wurtzite GaN in P63mc, Li on Ga's site next to S on N's site, charge +1, spin 1, about Cs symmetry, nucleus: Ga with 4 N at 1.94 to 1.95 Å, 3.53 Å from the atom with the most spin, mean of 2 alike by HSE06 hybrid DFT (remark: the sign means little, as η is near 1) → C_Q(⁶⁹Ga) 2.04 MHz, quadrupolar asymmetry parameter η_Q 0.98
beta-gallium(III) oxide, Ca_Ga-Li_Ga, charge -2, spin 1/2, on the Ga site with 4 O at a mean 1.84 Å and the Ga site with 6 O at a mean 2.00 Å, about C1 symmetry, nucleus: Ga with 6 O at 1.84 to 2.12 Å, 4.14 Å from the atom with the most spin by r2SCAN on HSE06 geometries → C_Q(⁶⁹Ga) -25.1 MHz, site spin magnetisation (Voronoi-cell integration) 0.000 electrons
HZO in No. 7, Ga_Hf-V_O, polar orthorhombic phase, Hf and Zr in alternate (001) planes, charge 0, spin 1/2, on the O site with 2 Hf and 1 Zr at a mean 2.11 Å, about C1 symmetry, nucleus: Ga with 5 O at 1.99 to 2.27 Å, part of the defect and with the most spin by PBEsol on HSE06 geometries (remark: this charge is never the stable one) → C_Q(⁶⁹Ga) 12.7 MHz, site spin magnetisation (Voronoi-cell integration) 0.382 electrons